Calculated properties

Crystal; Space group; Method; K_0 [GPa]
CuPt-ordered In0.5Ga0.5P; R3m, #160; GFN1-xTB (tight binding); 71
ordered Ga0.8Al0.2As; R3m, #160; GFN1-xTB (tight binding); 56